We ran DFT (LDA) on Sc$_2$Cd$_3$SiO$_8$ (space group Cm) (on the lattice of Cd3Ga2SiO8) and found that its mean nearest-neighbour distance is 1.925 Å and its average distance from the Sc site to its 5 nearest neighbors is 1.962 Å. We ran DFT-PBE on Mg2PdAg (space group P4/mmm) (+3.6% biaxial strain in the (110) plane, other dimensions held) and found that its mean nearest-neighbour distance is 2.822 Å, its shortest Mg–neighbor distance in the first coordination shell is 2.782 Å and its first-shell Mg bond distance (max.) is 3.713 Å. We ran DFT-PBEsol on a sheet of VSnSe4 (+2% uniaxial strain in its plane, at right angles to a shortest lattice vector, other dimensions held) and found that its mean nearest-neighbour distance is 2.523 Å, its distance between the outermost atomic planes is 3.085 Å, its shortest V–neighbor distance in the first coordination shell is 2.469 Å and its first-shell V bond distance (max.) is 2.505 Å. We ran DFT (r2SCAN) on Mo3AlC2 (space group P63/mmc) (+2.4% biaxial strain in the (0001) plane, other dimensions held) and found that its mean nearest-neighbour distance is 2.253 Å, its shortest Mo–neighbor distance in the first coordination shell is 2.105 Å and its first-shell Mo bond distance (max.) is 2.224 Å. We ran DFT-PBEsol on ZrAu (space group Pm-3m) and found that its mean nearest-neighbour distance is 2.931 Å, its unit cell dimension a is 3.385 Å and its average distance from the Zr site to its 8 nearest neighbors is 2.931 Å. When SnHfSe$_4$ (space group P4/mmm) (on the lattice of HfVSe4) is calculated with DFT-PBE, the mean nearest-neighbour distance is 2.740 Å and the average distance from the Sn site to its 8 nearest neighbors is 2.832 Å. When NiCo$_3$Si$_8$ (space group R$\bar{3}$m) (+2% biaxial strain in the (10-10) plane, other dimensions held) is calculated with DFT-PBE, the mean nearest-neighbour distance is 2.331 Å, the shortest Co–neighbor distance in the first coordination shell is 2.315 Å and the first-shell Co bond distance (max.) is 2.376 Å. When ZrWC2 (space group P-6m2) (+2% biaxial strain in the (0001) plane, other dimensions held) is calculated with DFT-PBEsol, the mean nearest-neighbour distance is 2.257 Å, the shortest Zr–neighbor distance in the first coordination shell is 2.389 Å and the first-shell Zr bond distance (max.) is 2.389 Å. When smithsonite (ZnCO3) (space group R-3c) (-3.6% uniaxial strain along [0001], other dimensions held) is calculated with DFT-PBEsol, the mean nearest-neighbour distance is 1.449 Å, the shortest C–neighbor distance in the first coordination shell is 1.291 Å and the first-shell C bond distance (max.) is 1.291 Å. We ran DFT-PBE on Ba2LaNbS6 (space group C2/m) (+1.6% biaxial strain in the (001) plane, other dimensions held) and found that its mean nearest-neighbour distance is 2.666 Å, its shortest S–neighbor distance in the first coordination shell is 2.476 Å and its first-shell S bond distance (max.) is 2.481 Å. When MgCdSe2 (space group P63mc) (on the lattice of MgZnSe2) is calculated with DFT-PBE, the mean nearest-neighbour distance is 2.521 Å and the average distance from the Cd site to its 4 nearest neighbors is 2.583 Å. We ran DFT-PBEsol on In7NP3As3 (space group Imm2) (+1.5% biaxial strain in the (001) plane, other dimensions held) and found that its mean nearest-neighbour distance is 2.531 Å, its shortest As–neighbor distance in the first coordination shell is 2.622 Å and its first-shell As bond distance (max.) is 2.632 Å. We ran DFT-PBEsol on NbTa$_3$Se$_{16}$I$_2$ (space group F222) (+2% uniaxial strain along [001], other dimensions held) and found that its mean nearest-neighbour distance is 2.524 Å, its shortest Ta–neighbor distance in the first coordination shell is 2.581 Å and its first-shell Ta bond distance (max.) is 2.705 Å. When Ru$_2$LaNaO$_6$ (space group P4/mmm) (on the lattice of NaLaSn2O6) is calculated with DFT-PBEsol, the mean nearest-neighbour distance is 2.173 Å and the average distance from the Ru site to its 6 nearest neighbors is 2.035 Å. We ran DFT-PBEsol on a 2D sheet of ferrous sulfide (FeS) (+0.75% uniaxial strain in its plane, at right angles to a shortest lattice vector) and found that its mean nearest-neighbour distance is 2.154 Å, its distance between the outermost atomic planes is 2.438 Å, its shortest S–neighbor distance in the first coordination shell is 2.154 Å, its first-shell S bond distance (max.) is 2.160 Å and its in-plane lateral strain is -0.523 %. When Co$_6$NbTa (space group P$\bar{6}$m2) (+1.5% uniaxial strain along [11-20], other dimensions held) is calculated with DFT-PBE, the mean nearest-neighbour distance is 2.491 Å, the shortest Ta–neighbor distance in the first coordination shell is 2.592 Å and the first-shell Ta bond distance (max.) is 2.621 Å. When NbTaAgLiO$_6$ (space group R3) (on the lattice of NaLiTaNbO6) is calculated with DFT-PBEsol, the mean nearest-neighbour distance is 1.976 Å and the average distance from the Ag site to its 6 nearest neighbors is 2.500 Å. We ran DFT-PBEsol on Zr4CN3 (space group Pm-3m) (+2.4% biaxial strain in the (001) plane, other dimensions held) and found that its mean nearest-neighbour distance is 2.291 Å, its shortest C–neighbor distance in the first coordination shell is 2.291 Å and its first-shell C bond distance (max.) is 2.346 Å. When a 2D sheet of vanadium disulfide (VS$_2$) (+0.75% uniaxial strain in its plane, at right angles to a shortest lattice vector) is calculated with DFT (LDA), the mean nearest-neighbour distance is 2.310 Å, the distance between the outermost atomic planes is 2.926 Å, the shortest S–neighbor distance in the first coordination shell is 2.310 Å, the first-shell S bond distance (max.) is 2.314 Å and the in-plane lateral strain is -0.093 %. We ran DFT-PBE on ZnMg$_5$O$_6$ (space group P31m) (+0.75% shear strain between [11-20] and [0001]) and found that its mean nearest-neighbour distance is 1.988 Å, its shortest Mg–neighbor distance in the first coordination shell is 1.982 Å and its first-shell Mg bond distance (max.) is 2.004 Å. We ran DFT-PBE on GeWO$_5$ (space group I4mm) (on the lattice of NbWO5) and found that its mean nearest-neighbour distance is 1.900 Å and its average distance from the Ge site to its 5 nearest neighbors is 1.925 Å. We ran DFT-PBE on Pb$_2$Zn$_3$Ni$_3$ (space group Pmm2) (on the lattice of Ni3Zn3Sn2) and found that its mean nearest-neighbour distance is 2.509 Å and its average distance from the Pb site to its 12 nearest neighbors is 2.846 Å. We ran DFT-PBEsol on Al$_5$Mg$_2$ (space group I4/mmm) (+2.4% uniaxial strain along [110], other dimensions held) and found that its mean nearest-neighbour distance is 2.890 Å, its shortest Mg–neighbor distance in the first coordination shell is 2.962 Å and its first-shell Mg bond distance (max.) is 3.043 Å. When Al4SeS3 (space group P3m1) (on the lattice of Ga4SeS3) is calculated with PBE+D3(BJ), the mean nearest-neighbour distance is 2.356 Å and the average distance from the Al site to its 4 nearest neighbors is 2.406 Å.